Relaxed structures from a DFT study of the aqueous oxidation of the Si-Ge bond of Si(OH)3-GeH3 (a cluster model of SiGe) by peracetic acid with HF; 3 further explicit waters, its parts already together, multistep oxidation

They can include metastable forms and fragments. Learned potentials proposed many of the starting structures.

The reactants' complex (2 C, 1 F, 1 Ge, 17 H, 9 O and 1 Si atoms, singlet), relaxed in B3LYP-D4 in a continuum of water:
31
pbc="F F F"
O -0.107 1.001 -1.11
Si -0.256 1.504 0.43
O -1.83 1.839 0.844
O 0.066 0.279 1.511
Ge 1.196 3.369 0.705
O 1.536 -2.82 0.129
O 1.967 -2.034 -0.985
C 2.519 -0.859 -0.62
C 3.084 -0.148 -1.809
O 2.558 -0.466 0.531
F -0.972 -3.006 -0.191
O -1.674 -1.702 1.713
O -1.37 -1.14 -2.022
O -3.681 -0.228 1.066
H -0.603 0.194 -1.443
H -2.249 2.616 0.443
H 0.948 -0.135 1.395
H 2.632 2.997 0.29
H 0.728 4.549 -0.171
H 1.215 3.833 2.175
H 0.54 -2.894 -0.041
H 2.926 0.931 -1.683
H 4.169 -0.342 -1.832
H 2.639 -0.502 -2.747
H -1.407 -2.31 0.883
H -2.543 -1.211 1.486
H -0.982 -0.972 1.734
H -1.264 -1.874 -1.366
H -2.326 -0.997 -2.094
H -4.32 -0.065 1.777
H -3.143 0.594 0.999

The products' complex (2 C, 1 F, 1 Ge, 17 H, 9 O and 1 Si atoms, singlet), relaxed in B3LYP-D4 in a continuum of water:
31
pbc="F F F"
O -0.383 1.333 -2.91
Si 0.067 -0.014 -2.132
O -1.079 -0.577 -1.138
O 1.489 0.133 -1.344
Ge -2.854 -0.129 -0.906
O -0.171 3.449 -1.316
O -0.583 2.339 1.173
C -0.163 1.281 1.634
C -0.946 0.436 2.596
O 1.032 0.839 1.272
F 0.351 -1.104 -3.277
O -0.501 -2.685 0.61
O 3.235 -1.87 -0.409
O 1.654 -1.556 1.848
H -0.322 2.179 -2.378
H -0.22 3.085 -0.4
H 1.436 0.526 -0.444
H -3.557 -0.518 -2.212
H -3.272 -0.983 0.291
H -2.881 1.377 -0.63
H 0.707 3.856 -1.38
H -1.852 0.963 2.915
H -1.225 -0.503 2.092
H -0.326 0.172 3.466
H 0.871 -2.039 1.478
H -0.697 -1.982 -0.048
H -0.267 -3.465 0.084
H 2.703 -1.195 -0.881
H 4.143 -1.532 -0.428
H 2.349 -1.7 1.162
H 1.262 -0.117 1.609

The reactants' complex (2 C, 1 F, 1 Ge, 17 H, 9 O and 1 Si atoms, singlet), relaxed in B3LYP-D4 in a continuum of water:
31
pbc="F F F"
O 0.716 0.689 -2.671
Si 1.054 1.683 -1.421
O 2.051 0.955 -0.317
O 1.84 2.921 -2.181
Ge -0.872 2.442 -0.24
O 1.729 -0.096 2.091
O 0.475 0.356 2.603
C -0.561 -0.434 2.259
C -1.817 0.009 2.937
O -0.454 -1.385 1.506
F 3.36 -1.272 -0.884
O 1.344 -2.42 -0.371
O -2.46 -1.614 -0.497
O -0.431 -1.714 -2.271
H 0.263 -0.181 -2.52
H 2.66 0.238 -0.627
H 2.19 3.644 -1.639
H -0.493 3.161 1.07
H -1.67 3.431 -1.115
H -1.801 1.264 0.11
H 1.793 0.378 1.207
H -1.976 -0.652 3.805
H -1.747 1.047 3.285
H -2.659 -0.116 2.244
H 2.469 -1.802 -0.643
H 0.722 -2.256 -1.13
H 0.896 -2.002 0.399
H -1.875 -1.606 0.289
H -2.853 -0.727 -0.51
H -1.258 -1.689 -1.717
H -0.635 -2.254 -3.05

An intermediate (2 C, 1 F, 1 Ge, 17 H, 9 O and 1 Si atoms, singlet), relaxed in B3LYP-D4 in a continuum of water:
31
pbc="F F F"
O -0.99 2.844 0.195
Si 0.091 1.815 -0.565
O 1.2 3.174 -0.883
O 1.274 1.073 0.405
Ge -0.028 1.263 -2.913
O -0.96 0.352 -0.404
O -1.347 0.057 0.983
C -1.859 -1.165 1.122
C -2.346 -1.392 2.524
O -1.942 -1.98 0.215
F 3.454 3.001 -1.773
O 0.962 -2.463 2.532
O 1.755 -1.429 0.293
O 0.188 -2.412 -1.479
H -1.826 2.433 0.46
H 0.773 3.98 -1.211
H 2.061 1.608 0.59
H 1.397 0.965 -3.445
H -0.535 2.482 -3.724
H -0.906 0.06 -3.336
H 2.514 3.069 -1.416
H -1.929 -0.661 3.227
H -2.085 -2.415 2.829
H -3.444 -1.302 2.519
H -0.661 -2.196 -1.027
H 0.193 -3.04 2.396
H 1.437 -1.839 1.17
H 1.567 -0.42 0.341
H 0.642 -1.764 3.125
H 0.185 -1.881 -2.292
H 1.165 -1.819 -0.458
